ordered Sn0.25Si0.75(100) surface in Pmn21, hydrogen-terminated film, 6.0 Å thick
functional: r2SCAN
E_vac − E_CBM: 3.30 eV

ordered Hg0.5Zn0.5Se(11-20) surface in P3m1, film 4.1 angstroms in thickness
functional: RPBE
E_vac − E_CBM: 3.42 eV

W2S3Se in P21/m, sheet, 2 layers
functional: optB86b-vdW
E_vac − E_CBM: 4.29 eV

Rb3BrI2(110) surface in P4/mmm, film 9.1 angstroms in thickness
functional: vdW-DF-C09
E_vac − E_CBM: 1.24 eV

WAsBr, sheet, under +2% of biaxial strain in its plane
functional: PBEsol
remark: doubtful
E_vac − E_CBM: 5.10 eV

corundum-type In2O3(0001) surface, film 9.7 angstroms in thickness
functional: r2SCAN
E_vac − E_CBM: 4.87 eV
observed: In2O3 (Ia-3): electron affinity = 4.5 eV

Si2N2O(110) surface in Cmc21, film 18.8 angstroms in thickness
functional: PBE
E_vac − E_CBM: 2.98 eV

SnSiO4 in Pmn21, (100) surface, 5.9 Å film
functional: HSE06@PBE
E_vac − E_CBM: 5.79 eV

LiNbO3-type LiTaO3(11-20) surface, film 7.8 angstroms in thickness
functional: PBE
E_vac − E_CBM: 3.86 eV

BaTaSbO6(11-20) surface in P312, film 10.7 angstroms in thickness
functional: PBE
E_vac − E_CBM: 4.60 eV

BiInSe3 (bismuth indium selenide), two-dimensional crystal, at an in-plane biaxial strain of -0.8%
functional: WC
remark: doubtful
E_vac − E_CBM: 5.05 eV

alpha-quartz BeF2(0001) surface, film 8.7 angstroms in thickness
functional: PBE
E_vac − E_CBM: 2.02 eV